Computed values

[hybrid DFT (HSE06)] Ba3Pd3Zn3GaSi2 (Cm) (remark: doubtful): enthalpy of mixing ΔH_mix from the R3m end members BaPdZnGa and BaPdZnSi = 2.041 meV/atom